DFT results

| formula | method | magnetization M [μB/atom] |
|---|---|---|
| alpha-germanium monoselenide | r2SCAN+rVV10 | 0.00 |